DFT results

Task: estimate the MACE-MPA-0 (machine-learned potential) result for Co2ScTi (Fm-3m).
Answer: bulk elastic modulus 150 GPa

Q: What does GGA-PBEsol give for Al4CuNi2Pt (P4mm)?
A: The bulk elastic modulus is 167 GPa.

Task: estimate the PET-OMat-S (machine-learned potential) result for Cd3HgTe6Zn2 (P3m1).
Answer: bulk elastic modulus 36 GPa

Task: estimate the optB88-vdW result for Ba2OP2Sr2 (I4/mmm).
Answer: bulk elastic modulus 51 GPa